Calculated properties

hybrid DFT (HSE06) run on CaLaMg4As4 (space group C2/m) (remark: doubtful: it includes the strain energy of another functional's geometry) finished: energy of mixing from CaMg2As2 and LaMg2As2 in the P-3m1 structure = 18.31 meV/atom